Simulation summary

unsupported (111) nanosheet comprising 5 cationic layers of orthorhombic Pca21-Hf0.5Zr0.5O2, polarization along c, alternating Hf and Zr planes, 2 O replaced by NH per 45 Å² cell on each surface; r2SCAN+rVV10 (remark: not checked against measurements; includes the effect of the field from its faces' net charge); excess normal force per unit width per face along the 7.14 Å cell edge (positive in tension): 2.31 N/m; excess stress per surface transverse to the 7.14 Å cell edge (positive values tensile): 2.77 N/m; absolute excess shear stress per surface along the 7.14 Å lattice vector: 0.02 N/m
wurtzite AlN(0001) thin-film capacitor with its top and bottom Pt(111) electrodes shorted together, 16 cation planes in the film, lattice mismatch taken up by straining the fcc platinum, sharp-interface monodomain model; TASK on r2SCAN+rVV10 geometries (remark: not checked against measurements; an electrode reconstructed); electric field in the film perpendicular to the interfaces (positive in the polarisation direction): 0.0 MV/cm
a-SiO2 slab with 4.1 surface OH per nm², reaction O-H* + BuCCH → O-(BuCCH·H)* (BuCCH = 1-hexyne), lateral cell area 1.45 nm², under 10 Pa of gas; transition-state theory on ωB97M-V//r2SCAN+rVV10 (remark: r2SCAN+rVV10 missed its lab check on sticking probabilities; one patch of a glass that a learned potential made; the slab has a lower form); activation energy for reaction out of the adsorbed state from the Arrhenius equation at 250 °C: 1.71 eV; log10(k/s⁻¹) from the adsorbed state at 250 °C: -4.9; log10 of the back-reaction rate constant in s⁻¹ at 250 °C: -9.9; log10 of the reaction probability at 250 °C: -13.9
gas-phase DEA reaction WO2(NH2) + e⁻ → WO(NH2) + O⁻; r2SCAN-D4//ωB97X-D3(BJ) (remark: not checked against measurements); thermochemical threshold at 0 K: 6.20 eV
gas-phase ion-pair formation e⁻ + MeOCH2CH2OMe → CH3OCHCH2OCH3⁺ + H⁻ + e⁻, parent molecule: 1,2-dimethoxyethane; PBE0-D3(BJ)//ωB97X-D3(BJ) (remark: not checked against measurements); thermochemical threshold at 0 K: 9.63 eV
CH3F adsorbate on non-crystalline Al2O3 with an areal density of 7.2 OH groups per nm², intact molecule, surface coverage 0.90 nm^-2; r2SCAN+rVV10 (remark: one small patch, and a learned potential made the glass; the surface is metastable, as it has a lower form); surface deformation energy: 0.22 eV; adsorbate preparation energy: 0.04 eV; interaction energy of the deformed adsorbate and surface: -0.91 eV; non-local van der Waals contribution to the adsorption energy: -0.15 eV; zero-point vibrational energy difference upon adsorption: 0.05 eV; top harmonic vibrational wavenumber of the adsorbate: 3183 cm^-1
monoclinic zirconia in P2_1/c, platinum substitutional on zirconium, charge 0, atom: O with 1 Pt at 1.98 Å and 2 Zr at 2.08 to 2.12 Å, 2.0 Å from the defect; HSE06 ΔSCF on r2SCAN geometries (remark: such values missed their lab check); O 1s core-level shift relative to the same site in the perfect crystal: 0.66 eV; O 1s core-level binding energy shift relative to the average over O sites in the perfect crystal: 0.41 eV
ruthenium in P6_3/mmc, (10-10) biaxial tension, equal in-plane strains, zero out-of-plane normal stress; r2SCAN (remark: past the first instability in r2SCAN); average biaxial true stress at 6% equibiaxial strain: 31.6 GPa; average biaxial true stress at 8% equibiaxial strain: 37.7 GPa; average biaxial true stress at 10% equibiaxial strain: 41.8 GPa; average biaxial true stress at 12% equibiaxial strain: 44.3 GPa; average biaxial true stress at 13% equibiaxial strain: 44.7 GPa; average biaxial true stress at 14% equibiaxial strain: 44.3 GPa
the gas-phase ion-pair formation e⁻ + TaH2Cl3 → TaHCl3⁺ + H⁻ + e⁻; ωB97M-V//ωB97X-D3(BJ) (remark: not checked against measurements); thermochemical threshold at 0 K: 9.16 eV
β-Si3N4(0001) with 6.0 NH2 and 6.0 NH per nm², band of the rock of CH2 bonded to C and Si (mixed with the rock of CH3 bonded to C; the higher in wavenumber of 2 such; one mode per cell) at the reacting site after the step N-H* + Si(nPr)Cl3 → N-Si(nPr)Cl2* + HCl, 1.5 nm² cell; rev-vdW-DF2 (remark: such values missed their lab check in r2SCAN+rVV10; the product may have lower forms); harmonic vibrational frequency: 795 cm^-1
bare Pnma-NiSi(010) (shortest cell edge along b), surface Ni atom (bonded to 4 Si, and to C of the adsorbate; level with the adsorbate-free surface's top heavy atom) beside reacted acetic acid (split into C2H3O (on Ni and Si) and OH (on Si)), surface coverage 0.89 nm⁻²; RPBE ΔSCF on r2SCAN+rVV10 geometries (remark: its lab check passed, but had no case like this; the thin slab distorts; the surface is metastable, as it has a lower form; its calibration, in a metal, may not carry over; other products may be lower); Ni 2p3/2 BE (vs. E_F, one-point calibration to experiment): 852.92 eV
one additional Na atom in an sp²-bonded amorphous BN network, q = +1, average of the lowest-energy sites of the cells; r2SCAN (remark: this method missed its lab check; the glass is a bond-switching model); distance between Na and the closest atom: 2.38 Å
scission of CH2CH* into C2H2* and H* on the (011) face of PtSi terminated by Si (axes b < a < c); optB88-vdW//rev-vdW-DF2 (remark: the same calculation in rev-vdW-DF2 missed its lab check); reaction barrier measured from the adsorbed reactant: 1.58 eV
H interstitial defect in amorphous In2O3, in charge state +1, bonded as H–O(In)3 with O–In distances 2.20, 2.21, 2.62 Å, next O 1.71 Å from H; r2SCAN (remark: a learned potential made the glass; this method's wavenumbers just missed their lab check); O-H stretching vibration wavenumber without anharmonic correction: 3134 cm^-1; O–H distance: 0.996 Å; Q_B(H): 0.61 e
reaction of H3PO4(aq) with the low-k SiOCH model cluster Si(CH3)(OH)2-OSi(OH)3 that cleaves the Si–O bond, plus 3 explicit H2O, etchant conc. 1 M, proceeding associatively; ωB97M-V/SMD//B3LYP-D4 (remark: this method missed its lab check); Gibbs energy of activation at 25 °C taken as the largest increase from the reactants or any preceding minimum: 85.0 kJ mol⁻¹; log10 of the per-bond transition state theory rate in s⁻¹ at 25 °C in 1 M etchant: -2.1; log10 k_Eyring (second order, per bond, k in L mol⁻¹ s⁻¹, dilute limit, 25 °C): -2.1
isolated slab with 6 metal-atom layers built from bulk P42/nmc HfO2 in the (101) orientation, indices w.r.t. 3.6×3.6×5.2 Å cell, 1×2 in-plane repeat, clean; PBEsol on r2SCAN+rVV10 geometries (remark: not checked against measurements); total energy of the corresponding bulk phase relative to the bulk m-phase (P21/c): 134.8 meV per cation
gaseous triethoxoaluminium (Al(OEt)3), O atom (bonded to C and Al; one of 3 alike), isolated molecule; r2SCAN+rVV10; O–C bond length: 1.41 Å; O–Al bond length: 1.68 Å
BPSG (Si28B6P4O75 model, Si:B:P = 14:3:2), reaction P-O + H2O → P-OH + H-O of one molecule with one P-O bond, at a representative 1.56 Å P–O bond, attacked P coordinated by 4 O, leaving O by 1 P and 1 Si, P–O–Si angle 147°; rev-vdW-DF2 on r2SCAN+rVV10 geometries (remark: the same calculation in r2SCAN+rVV10 missed its lab check on reaction energies; the glass is a bond-switching model); ΔE_rxn (vs. free molecule + empty glass, negative = favourable): -0.42 eV
InGaZnO4 (amorphous, quench rate = 3 K/ps), O atom (of a hydroxyl; neighbours Zn at 2.04 Å (which has 5 O), Ga at 2.06 Å (5 O), Zn at 2.15 Å (6 O); H at 0.972 Å; 0.97 Å from the defect) at interstitial H (charge -1; as a hydroxyl; nearest metals Zn at 2.5 Å, Zn at 2.6 Å, Ga at 2.7 Å, Zn at 2.8 Å and Ga at 3.2 Å); r2SCAN (remark: not checked against measurements; a learned potential made the glass; metals trap two of the electrons, and in HSE06 such forms are almost never as stable as charge +1; includes a lasting rearrangement of the glass; without the cell's charged background, about 0.2 eV higher per unit of positive charge; with the core hole its sign may differ); O 1s BE shift (initial state only) vs. mean O BE of the defect-free film: 0.72 eV; initial-state contribution to the O 1s binding energy shift, referenced to the same atom with no defect present: 0.41 eV
sandwich of non-crystalline SiO2 between ruthenium (0001) slabs enriched in oxygen by 1.1 atoms per nm², Si atom (bonded to 4 O at 1.61 to 1.65 Å; 2.7 Å into the amorphous SiO2 from the electrode's outer plane) in a stack; r2SCAN (remark: one small model of the interface); silicon net charge from Bader partitioning of the ground-state density: 3.34 e; electron gain Δn at the core-hole site (bands within ~1 eV of E_F): 0.01
the gas-phase dissociation NbO(OMe)2⁻ → Nb(OMe)2⁻ + O; ωB97M-V//ωB97X-D3(BJ) (remark: not checked against measurements); ΔE of dissociation at 0 K: 7.44 eV
the reaction Rh(CH2CHCH2)* + H* → Rh* + CH3CHCH2* on Al/Rh-terminated RhAl(110); RPBE//rev-vdW-DF2 (remark: the saddle is only one stage's, and another may be higher; DFT didn't follow the whole path); reaction barrier referenced to the separately adsorbed reactants: 0.88 eV
W_6 on TiN(111):O, with O in all sites of the next N layer, most stable structure located, not reacted with the substrate; RPBE (remark: the same calculation in r2SCAN+rVV10 missed its lab check; an idealized termination); binding energy per atom relative to isolated adatoms (positive = bound): 1.32 eV; dissociation energy for loss of one atom as an isolated adatom: 1.56 eV; ΔE per atom relative to bulk metal: 2.80 eV; E_bind per atom, free-atom reference (positive = stable): 4.85 eV
gas-phase dissociative electron attachment e⁻ + SiMe3 → SiMe2 + CH3⁻; ωB97M-V//ωB97X-D3(BJ) (remark: not checked against measurements); thermochemical threshold at 0 K: 2.52 eV
O2_i molecule in a-In-Ga-Zn-O at an In:Ga:Zn atomic ratio of 1:1:4, charge -2, as a peroxide ion, with O bonded to Zn at 2.01 Å, Zn at 2.02 Å, and O bonded to Zn at 2.06 Å, In at 2.19 Å; r2SCAN (remark: a learned potential made the glass); d(O–O): 1.482 Å; highest harmonic vibrational frequency of the defect atoms (host fixed): 882 cm^-1; Bader charge averaged over those O atoms: -0.70 e
interstitial N at the L1_2 Al3Sc Σ5 (210)[001] symmetric tilt grain boundary, solute coverage 0.89 atoms/nm²; PBEsol + Landauer transport (remark: the same calculation in r2SCAN missed its lab check on pure metals' clean boundaries; may not be converged); additional specific resistance due to the solute: 0.050 fΩ m²; ASR (area-specific resistance): 1.53 fΩ m²; mean electron reflection probability: 46.9 %; Landauer conductance per unit area: 0.3070 ×10¹⁵ S/m²
tantalum nitride in P-6m2, WC prototype, fully relaxed shear in the (10-11)[-12-10] slip system; PBEsol; τ_true at shear strain γ = 1.4%: 3.30 GPa; τ_true at shear strain γ = 3.5%: 8.33 GPa; τ_true at shear strain γ = 7%: 16.5 GPa; τ_true at shear strain γ = 10.5%: 23.5 GPa; τ_true at shear strain γ = 14%: 28.9 GPa; τ_true at shear strain γ = 17.5%: 31.3 GPa
tetragonal (P42/nmc) ZrO2:Er with Er at a cation-site fraction of 6.25% and compensating V_O at an O-site fraction of 1.56%, epitaxial constraint: polar phase (111), biaxial strain -2%, orientation of lowest energy for this phase, 1 SQS, Zr30Er2O63; r2SCAN+rVV10 (remark: not checked against measurements); minimum pseudocubic lattice parameter: 5.076 Å; b_pc (a_pc ≤ b_pc ≤ c_pc): 5.086 Å; longest pseudocubic lattice constant: 5.191 Å
Ir(CH2CHCHCH2) adsorbate on Ir(211); rev-vdW-DF2; minimum Ir-Ir bond length between adsorbate and surface: 2.55 Å; d(C_ads–Ir_surf), shortest: 2.15 Å; intra-adsorbate Ir–C bond length: 2.08 Å; maximum C-C bond length within the adsorbate: 1.49 Å
Sc-doped monoclinic HfO2 (P21/c) with Sc on 6.25% of cation sites and charge-compensating vacancies on 1.56% of O sites, epitaxial constraint: polar phase (001), biaxial strain +3%, orientation of lowest energy for this phase, 1 SQS, Hf30Sc2O63; r2SCAN (remark: not checked against measurements); minimum pseudocubic lattice parameter: 5.092 Å; b_pc (a_pc ≤ b_pc ≤ c_pc): 5.181 Å; longest pseudocubic lattice constant: 5.397 Å
gaseous H2NCH2CH2NH2, name: ethylenediamine; ωB97X-D3(BJ); minimum Hirshfeld charge on a single NH2 group: -0.04 e; maximum Hirshfeld partial charge among the NH2 groups: -0.01 e; minimum Hirshfeld charge on a single CH2 group: 0.02 e; maximum Hirshfeld partial charge among the CH2 groups: 0.04 e
amorphous In-Ga oxide (In:Ga = 1:5), Ga atom (bonded to 5 O; 3.87 Å from the defect) at interstitial H (charge -1; as H on metal; nearest metals Ga at 1.5 Å, Ga at 2.5 Å, In at 2.5 Å, Ga at 3.0 Å and Ga at 3.2 Å); LAK on r2SCAN geometries (remark: such values missed their lab check; a learned potential made the glass; usually not the lowest form at this charge; includes a lasting rearrangement of the glass); ⁷¹Ga C_Q: -22.1 MHz